Simulation summary

reduced-density amorphous InGaZnO4 (ρ = 4.75 g cm⁻³), O atom (bonded to 2 In and 1 Ga; 3.41 Å from the defect) at an O vacancy holding two H (charge 0; as two H on metals; the missing O was bonded to 1 Ga and 2 Zn; nearest metals Ga at 1.8 Å, Zn at 2.0 Å, Zn at 2.8 Å, In at 2.9 Å and Ga at 3.7 Å) by LAK on r²SCAN geometries (remark: such values missed their lab check; a learned potential made the glass; the sign means little, as η is near 1) => ¹⁷O quadrupolar coupling constant C_Q 3.91 MHz